DFT results

We ran PET-OMat-S (machine-learned potential) on Zr4RuGa [P4/mcc, No. 124] and found that its formation enthalpy is -0.41 eV atom⁻¹. When SnO2 (P42/mnm) is measured, the formation enthalpy is -138.8 kcal/mol (rutile). When rutile tin dioxide [P42/mnm, No. 136] is calculated with SevenNet-0 (machine-learned potential), the formation enthalpy is -1.69 eV atom⁻¹. We ran DFT (r2SCAN) on Sr2Sc2Se5 [Ima2, No. 46] and found that its formation enthalpy is -2.05 eV atom⁻¹. When SnS (Pnma) is measured, the formation enthalpy is -100 kJ/mol (298 K). We ran hybrid DFT (HSE06) on TlI-type tin monosulfide (remark: doubtful: it includes the strain energy of another functional's geometry) and found that its formation enthalpy is -0.42 eV atom⁻¹. We ran DFT-LDA on Ca2BiTaO6 [C2/m, No. 12] (remark: doubtful: it includes the strain energy of another functional's geometry) and found that its formation enthalpy is -2.86 eV atom⁻¹. We ran hybrid DFT (HSE06) on AlGa3Sn4Te4 [Pm, No. 6] (remark: doubtful: it includes the strain energy of another functional's geometry) and found that its formation enthalpy is -0.25 eV atom⁻¹. When SrAgFeF6 [P-31c, No. 163] is calculated with PBE+U, the formation enthalpy is -2.87 eV atom⁻¹. We ran MACE-MPA-0 (machine-learned potential) on CdMg3Te4 [Pmm2, No. 25] and found that its formation enthalpy is -0.80 eV atom⁻¹.